Calculated properties

## Ag2PdSnF8 (P-1, #2), (0 1 0) surface, Ag-terminated, with F beneath
r2SCAN results
surface energy per unit area: 0.3 J/m^2

## half-Heusler ErAuSn (F-43m), (100) surface, ending in half a plane of Au over ErSn, from the bulk band edges
r2SCAN results
remark: 4f levels left out
electron affinity: 3.8 eV